| compound | space group | case | method | remark | defect formation energy [eV] |
|---|---|---|---|---|---|
| La2Y2Sc2O9 | Cm, #8 | neutral Y-on-La antisite (site 1 of 2), 30-atom host supercell, chemical potentials taken from the elemental phases | r2SCAN+rVV10 | - | -0.49 |
| InAlAsSb | Pmn21 | neutral In vacancy, 32-atom cell, from the pure elements | r2SCAN | - | 3.71 |
| Ga6P2As3Sb | Pmm2 | neutral P interstitial, 24-atom cell, from the pure elements | r2SCAN | - | 3.22 |
| Ra2VNbO6 | Fm-3m | neutral Ra vacancy, 30-atom cell, from the pure elements | r2SCAN-L | not the ground state; doubtful: it includes the strain energy of another functional's geometry | 4.57 |